First-principles data

When an As atom occupying an O lattice site (As_O) in monoclinic ZrO2 (charge +1, on the O site with 3 Zr at 2.05 to 2.16 Å, atom: Zr with 6 O at 2.09 to 2.25 Å and 1 As at 2.54 Å, 2.4 Å from the defect) is calculated with r2SCAN ΔSCF (remark: such values missed their lab check, which had only other elements), the initial-state term of ΔE_B(Zr 3d) (defective minus perfect crystal) is -0.24 eV.